Calculated properties

With r2SCAN, we obtain for MgPd6Pt5 [Cmmm] a Pd–Pt nearest-neighbor distance of 2.72 Å, a Mg–Pd nearest-neighbor distance of 2.75 Å and a smallest platinum–platinum separation d_min of 2.76 Å.
With r2SCAN, we obtain for CoGaLa2 [P2_1/m] a Co–Ga nearest-neighbor distance of 2.52 Å and a La–Co nearest-neighbor distance of 2.94 Å.
With r2SCAN, we obtain for Co2CrZn [P4/mmm] a Cr–Co nearest-neighbor distance of 2.42 Å and a Co–Zn nearest-neighbor distance of 2.52 Å.
Calculations on AsO2 [P2_1/m] with r²SCAN+rVV10 yield an As–O nearest-neighbor distance of 1.66 Å.
Calculations on NbRh3V2 [P4/mmm] with r2SCAN yield a V–Rh nearest-neighbor distance of 2.59 Å and a smallest niobium–niobium separation d_min of 2.80 Å.
With r2SCAN, we obtain for Ca5Mg2Ni2 [Cmce] a smallest nickel–nickel separation d_min of 2.26 Å, a Ca–Ni nearest-neighbor distance of 3.00 Å and a Ca–Mg nearest-neighbor distance of 3.46 Å.
Calculations on CoK2Ni2O6 [C2/m] with r²SCAN+U yield a Co–O nearest-neighbor distance of 1.87 Å, a Ni–O nearest-neighbor distance of 1.90 Å and a K–O nearest-neighbor distance of 2.61 Å.
Calculations on S3Y2 [C2/c] with r²SCAN+rVV10 yield an Y–S nearest-neighbor distance of 2.68 Å.
Calculations on H4Rb2Sn [P2_1/m] with r2SCAN yield a Sn–H nearest-neighbor distance of 1.80 Å and a Rb–H nearest-neighbor distance of 2.73 Å.
With r2SCAN, we obtain for Li2Ga3VO8 [P1] a V–O nearest-neighbor distance of 1.71 Å, a Ga–O nearest-neighbor distance of 1.78 Å and a Li–O nearest-neighbor distance of 1.89 Å.
With r²SCAN+U+rVV10, we obtain for Cl2Ni2O3Te [P2_1/m] a Te–O nearest-neighbor distance of 1.87 Å, a Ni–O nearest-neighbor distance of 1.97 Å and a Ni–Cl nearest-neighbor distance of 2.32 Å.
Calculations on KCrZrS4 [Pm] with r2SCAN yield a Cr–S nearest-neighbor distance of 2.45 Å, a Zr–S nearest-neighbor distance of 2.54 Å and a K–S nearest-neighbor distance of 3.16 Å.